At the HSE06 on r2SCAN geometries level, the nearest metal to an H on metal at an O vacancy holding one H (charge -1; with two electrons trapped on metals) in amorphous In-Ga mixed oxide with a molar In-to-Ga ratio of 1:1 (remark: such values missed their lab check, which had only other elements; a learned potential made the glass; most sites may ionize in a larger cell; some sites aren't minima in HSE06; most sites are probably less stable than at charge +1) shows a site-averaged magnitude of C_Q for ¹¹⁵In (12 sites with In in that position) of 286 MHz, a ¹¹⁵In nuclear quadrupole coupling constant C_Q (absolute value, minimum over 12 indium sites) of 114 MHz, a maximum magnitude of the ¹¹⁵In quadrupolar coupling constant C_Q over 12 In sites of 463 MHz, a 1σ spread in the magnitude of C_Q(¹¹⁵In) across 12 In sites of 107 MHz, a ¹¹⁵In NQCC magnitude abs(C_Q), averaged over the 9 sites where it is bonded to 4 O and 1 H of 312 MHz and a ¹¹⁵In NQCC magnitude abs(C_Q), averaged over the 3 sites where it is bonded to 5 O and 1 H of 208 MHz. At the HSE06 on r2SCAN geometries level, a metal with a share of the trapped electrons at an O vacancy (charge 0) in amorphous InGaZnO4 (cooled at 3 K/ps) (remark: such values missed their lab check, which had only other elements; a learned potential made the glass; some sites may ionize in a larger cell; some sites include a lasting rearrangement of the glass) shows a mean abs(C_Q) of ¹¹⁵In bonded to 5 O (9 sites) of 229 MHz.